First-principles data

1. an extra Co atom in amorphous AlN, charge +1, mean over cells: DD-PBE0 on r2SCAN geometries (remark: not checked against measurements; a learned potential made the glass; a saddle is unconfirmed) diffusion barrier for 10 Å of travel starting at the global-minimum site 2.60 eV
2. added Ga atom in a-TiO2, +3 charge state, average over supercells: DD-PBE0 on r2SCAN geometries (remark: not checked against measurements; a learned potential made the glass; a lower path may be missing) diffusion barrier for 10 Å of travel starting at the global-minimum site 2.05 eV
3. extra Ti atom in porous organosilicate glass (SiCOH) with two methyl groups to three Si, 0 charge state, average over supercells: DFT-r2SCAN (remark: not checked against measurements; the glass is a bond-switching model; charge or spin leaves the guest in some cells; a lower path may be missing; a saddle is unconfirmed) diffusion barrier for 10 Å of travel starting at the global-minimum site 2.87 eV
4. added La atom in a-Si4O5N2, +1 charge state, average over supercells: HSE06 on r2SCAN geometries (remark: not checked against measurements; a learned potential made the glass; a lower path may be missing) diffusion barrier for 10 Å of travel starting at the global-minimum site 4.12 eV
5. amorphous SiOCN with 11% H and one added Ag atom, 0 charge state, average over supercells: PBEsol on r2SCAN geometries (remark: not checked against measurements; the glass is a bond-switching model) diffusion barrier for 10 Å of travel starting at the global-minimum site 0.93 eV
6. an extra Ni atom in amorphous Y2Si2O7, charge 0, mean over cells: PBEsol on r2SCAN geometries (remark: not checked against measurements; a learned potential made the glass; may be too low, as a lower state was found) diffusion barrier for 10 Å of travel starting at the global-minimum site 1.61 eV
7. one Y atom dissolved in the fluorosilicate dielectric (SiOF) with 7% F, +1 charge state, average over supercells: DFT-r2SCAN (remark: not checked against measurements; the glass is a bond-switching model; charge or spin leaves the guest in some cells; a lower path may be missing; an electronic state is unsure) diffusion barrier for 10 Å of travel starting at the global-minimum site 2.80 eV
8. an extra Ba atom in amorphous La2O3, charge +2, mean over cells: PBEsol on r2SCAN geometries (remark: not checked against measurements; a learned potential made the glass; the glass settles at the lowest site, which raises the barrier; a lower path may be missing) diffusion barrier for 10 Å of travel starting at the global-minimum site 3.91 eV
9. Zn_i in CDO (SiCOH), CH3/Si = 2/3, 0 charge state, average over supercells: PBEsol on r2SCAN geometries (remark: not checked against measurements; the glass is a bond-switching model; a lower path may be missing) diffusion barrier for 10 Å of travel starting at the global-minimum site 0.83 eV
10. added Rh atom in a-Sc2O3, +1 charge state, average over supercells: HSE06 on r2SCAN geometries (remark: not checked against measurements; a learned potential made the glass; the glass settles at the lowest site, which raises the barrier) diffusion barrier for 10 Å of travel starting at the global-minimum site 2.65 eV
11. Ti interstitial in hydrogenated amorphous silicon nitride (a-SiN:H, 20 at.% H), +1 charge state, average over supercells: DFT-r2SCAN (remark: not checked against measurements; the glass is a bond-switching model; charge or spin leaves the guest in some cells; a lower path may be missing) diffusion barrier for 10 Å of travel starting at the global-minimum site 3.49 eV
12. amorphous SiOCN with 11% H and one added Sn atom, 0 charge state, average over supercells: DD-PBE0 on r2SCAN geometries (remark: not checked against measurements; the glass is a bond-switching model; a lower path may be missing) diffusion barrier for 10 Å of travel starting at the global-minimum site 3.12 eV
13. La interstitial in hydrogenated amorphous silicon nitride (a-SiN:H, 20 at.% H), +1 charge state, average over supercells: r2SCAN+rVV10 on r2SCAN geometries (remark: not checked against measurements; the glass is a bond-switching model; a lower path may be missing; the guest binds to a flaw of the glass in some cells) diffusion barrier for 10 Å of travel starting at the global-minimum site 4.60 eV
14. amorphous SiOCN with 11% H and one added Ir atom, 0 charge state, average over supercells: r2SCAN+rVV10 on r2SCAN geometries (remark: not checked against measurements; the glass is a bond-switching model; a lower path may be missing) diffusion barrier for 10 Å of travel starting at the global-minimum site 3.39 eV
15. added Ni atom in a-ZrSiO4, 0 charge state, average over supercells: HSE06 on r2SCAN geometries (remark: not checked against measurements; a learned potential made the glass; an electronic state is unsure) diffusion barrier for 10 Å of travel starting at the global-minimum site 1.88 eV
16. extra Ni atom in porous organosilicate glass (SiCOH) with two methyl groups to three Si, 0 charge state, average over supercells: HSE06 on r2SCAN geometries (remark: not checked against measurements; the glass is a bond-switching model; a saddle is unconfirmed) diffusion barrier for 10 Å of travel starting at the global-minimum site 1.57 eV
17. an extra Co atom in amorphous TiSi2O6, charge 0, mean over cells: PBEsol on r2SCAN geometries (remark: not checked against measurements; a learned potential made the glass; charge or spin leaves the guest in some cells) diffusion barrier for 10 Å of travel starting at the global-minimum site 1.58 eV
18. an extra Rh atom in amorphous SiO2 of low density, charge +1, mean over cells: DFT-r2SCAN (remark: not checked against measurements; the glass is a bond-switching model) diffusion barrier for 10 Å of travel starting at the global-minimum site 0.66 eV
19. an extra Co atom in amorphous GeS2, charge 0, mean over cells: DD-PBE0 on r2SCAN geometries (remark: not checked against measurements; a learned potential made the glass; charge or spin leaves the guest in some cells; an electronic state is unsure; the guest binds to a flaw of the glass in some cells) diffusion barrier for 10 Å of travel starting at the global-minimum site 1.66 eV
20. a-SiO2 with one OH per six Si and one extra Rh atom, +1 charge state, average over supercells: PBEsol on r2SCAN geometries (remark: not checked against measurements; the glass is a bond-switching model) diffusion barrier for 10 Å of travel starting at the global-minimum site 0.88 eV
21. added Ag atom in a-HfSiO4, 0 charge state, average over supercells: DFT-r2SCAN (remark: not checked against measurements; a learned potential made the glass; charge or spin leaves the guest in some cells) diffusion barrier for 10 Å of travel starting at the global-minimum site 1.23 eV
22. added In atom in a-In2O3, +3 charge state, average over supercells: DFT-r2SCAN (remark: not checked against measurements; a learned potential made the glass; may be too low, as a lower state was found) diffusion barrier for 10 Å of travel starting at the global-minimum site 1.98 eV
23. added Mo atom in a-Al2SiO5, +2 charge state, average over supercells: DD-PBE0 on r2SCAN geometries (remark: not checked against measurements; a learned potential made the glass; a lower path may be missing) diffusion barrier for 10 Å of travel starting at the global-minimum site 2.64 eV
24. an extra W atom in amorphous Al3O3N, charge +3, mean over cells: HSE06 on r2SCAN geometries (remark: not checked against measurements; a learned potential made the glass; an electronic state is unsure) diffusion barrier for 10 Å of travel starting at the global-minimum site 5.02 eV
25. added Ir atom in a-LaAlO3, 0 charge state, average over supercells: PBEsol on r2SCAN geometries (remark: not checked against measurements; a learned potential made the glass) diffusion barrier for 10 Å of travel starting at the global-minimum site 1.74 eV
26. added Rh atom in a-Hf2Si2O5N2, +1 charge state, average over supercells: r2SCAN+rVV10 on r2SCAN geometries (remark: not checked against measurements; a learned potential made the glass) diffusion barrier for 10 Å of travel starting at the global-minimum site 2.03 eV
27. extra Ni atom in organosilicate glass (SiCOH) with one methyl group to three Si, +1 charge state, average over supercells: DFT-r2SCAN (remark: not checked against measurements; the glass is a bond-switching model; a saddle is unconfirmed; a lower path may be missing) diffusion barrier for 10 Å of travel starting at the global-minimum site 0.86 eV
28. added Ir atom in a-La2Si2O7, +1 charge state, average over supercells: r2SCAN+rVV10 on r2SCAN geometries (remark: not checked against measurements; a learned potential made the glass; a lower path may be missing) diffusion barrier for 10 Å of travel starting at the global-minimum site 2.84 eV
29. added Na atom in a-HfO2, +1 charge state, average over supercells: DFT-r2SCAN (remark: not checked against measurements; a learned potential made the glass; a lower path may be missing) diffusion barrier for 10 Å of travel starting at the global-minimum site 2.74 eV
30. added Zn atom in a-Nb2O5, +2 charge state, average over supercells: PBEsol on r2SCAN geometries (remark: not checked against measurements; a learned potential made the glass) diffusion barrier for 10 Å of travel starting at the global-minimum site 0.98 eV
31. an extra Sn atom in organosilicate glass (SiCOH) with one methyl group to each Si, charge 0, mean over cells: DFT-r2SCAN (remark: not checked against measurements; the glass is a bond-switching model; a lower path may be missing) diffusion barrier for 10 Å of travel starting at the global-minimum site 2.23 eV
32. an extra Au atom in organosilicate glass (SiCOH) with CH2 as a quarter of its bridges, charge 0, mean over cells: DFT-r2SCAN (remark: not checked against measurements; the glass is a bond-switching model) diffusion barrier for 10 Å of travel starting at the global-minimum site 0.64 eV